Calculated properties

With DD-PBE0 on HSE06 geometries, we obtain for Al on B's site next to N on B's site in h-BN (space group P63/mmc) (at the measured lattice, charge +1, spin 1/2, about C1 symmetry, nucleus: B with 3 N at 1.43 to 1.48 Å, 2.47 Å from the atom with the most spin) an isotropic ¹¹B hyperfine coupling constant of -3.52 MHz, an A_dip(¹¹B) (A∥ = A_iso + 2A_dip) of 0.84 MHz, a boron-11 quadrupole coupling constant (QCC) of 3.47 MHz and a site spin magnetisation (Voronoi-cell integration) of 0.009 electrons.